First-principles data

NaNbS₃ (space group No. 161) by PBE -> direction-averaged hole mass mh (harmonic mean) 0.928 m_0
SnGe₇S₂Se₆ (space group No. 6) by PBEsol -> direction-averaged hole mass mh (harmonic mean) 0.490 m_0
Cs₂CdSeSO₆ (space group No. 160), at 3 GPa by LDA (remark: doubtful) -> direction-averaged hole mass mh (harmonic mean) 2.138 m_0
rock-salt RbBr (space group Fm-3m), at 2 GPa by PBE+SOC -> direction-averaged hole mass mh (harmonic mean) 1.219 m_0
rock salt sodium bromide (space group No. 225), -3.6% biaxial strain in the (001) plane by PBEsol -> direction-averaged hole mass mh (harmonic mean) 0.902 m_0, strain energy per atom 12.75 meV/atom, average in-plane stress (tensile positive) -2.383 GPa
HgCd₂S₂Se (space group No. 156) by PBE (remark: doubtful: the gap is so narrow that the bands may be inverted) -> direction-averaged hole mass mh (harmonic mean) 0.090 m_0
Hf₂Zr₃O₁₀ (space group No. 139), +2% biaxial strain in the (001) plane, other dimensions held by PBEsol -> direction-averaged hole mass mh (harmonic mean) 0.700 m_0, strain energy per atom 16.57 meV/atom, average in-plane stress (tensile positive) 12.37 GPa
ScInSi2O7 (space group C2), +2.25% shear strain between [010] and [001] by PBE -> direction-averaged hole mass mh (harmonic mean) 2.507 m_0
lithium metasilicate (space group No. 36), -2.4% biaxial strain in the (100) plane by LDA -> direction-averaged hole mass mh (harmonic mean) 2.120 m_0, strain energy per atom 6.224 meV/atom, average in-plane stress (tensile positive) -4.050 GPa
MgZnO₂ (space group No. 31) by SCAN (remark: doubtful) -> direction-averaged hole mass mh (harmonic mean) 0.935 m_0
Ge3Br2I4 (space group P-3m1) by rev-vdW-DF2 -> direction-averaged hole mass mh (harmonic mean) 1.412 m_0
scheelite-type silver perrhenate, +2.4% biaxial strain in the (100) plane by r2SCAN (remark: doubtful) -> direction-averaged hole mass mh (harmonic mean) 2.355 m_0
GaAlSb₂ (space group No. 46) by PBE (remark: doubtful: the gap is so narrow that the bands may be inverted) -> direction-averaged hole mass mh (harmonic mean) 0.053 m_0
PZT 50/50 (space group No. 99), -1% biaxial strain in the (100) plane by GLLB-SC -> direction-averaged hole mass mh (harmonic mean) 0.619 m_0
CdZn₂Te₃ (space group No. 20), +2.25% biaxial strain in the (100) plane, other dimensions held by revPBE+D3 -> direction-averaged hole mass mh (harmonic mean) 0.199 m_0, strain energy per atom 8.765 meV/atom, average in-plane stress (tensile positive) 1.858 GPa
Pb₂SnTiO₆ (space group No. 123) by LDA (remark: doubtful) -> direction-averaged hole mass mh (harmonic mean) 1.520 m_0
Sc₃InN₄ (space group No. 166), +1.2% uniaxial strain along [1-100] by PBEsol -> direction-averaged hole mass mh (harmonic mean) 0.394 m_0
Sr₂BiTaO₆ (space group No. 25), at 2 GPa by LDA (remark: doubtful) -> direction-averaged hole mass mh (harmonic mean) 1.127 m_0
BiAlO₃ (space group No. 160), +3% biaxial strain in the (0001) plane by PBE+D3(BJ) -> direction-averaged hole mass mh (harmonic mean) 1.413 m_0, strain energy per atom 20.86 meV/atom, average in-plane stress (tensile positive) 9.726 GPa
PbAl2HfO6 (space group Imm2), -3% biaxial strain in the (010) plane, other dimensions held by PBE -> direction-averaged hole mass mh (harmonic mean) 1.237 m_0, average in-plane stress (tensile positive) -14.29 GPa
diphosphorus triselenide (space group No. 14) by PBE+D3(BJ) -> direction-averaged hole mass mh (harmonic mean) 0.758 m_0, Hill-averaged shear modulus GH 15.13 GPa, Hill-averaged Young's modulus 36.42 GPa, VRH Poisson's ratio 0.204
Sn3SSe5 (space group P3m1) by r2SCAN -> direction-averaged hole mass mh (harmonic mean) 0.657 m_0
Sr₃Hf₂SnO₉ (space group No. 123), at 5 GPa by PBE -> direction-averaged hole mass mh (harmonic mean) 1.312 m_0
LaAgTi2O6 (space group P4/mmm), +1.2% biaxial strain in the (001) plane by PBEsol (remark: doubtful) -> direction-averaged hole mass mh (harmonic mean) 1.501 m_0